Co3Zn5 (P4/mmm) by r2SCAN+DMFT at 600 K with a fixed double counting → resistivity change with the assumed scattering rate scaled by 0.1 67 %
orthorhombic TiFe7 (Pmmm, no. 47) by r2SCAN+DMFT at 600 K with a fixed double counting → resistivity change with the assumed scattering rate scaled by 0.1 10 %, S²σ (paramagnetic, DMFT, T = 600 K) 0.4 μW/(cm K²), paramagnetic DMFT electronic thermal conductivity at 600 K 16.2 W/(m·K)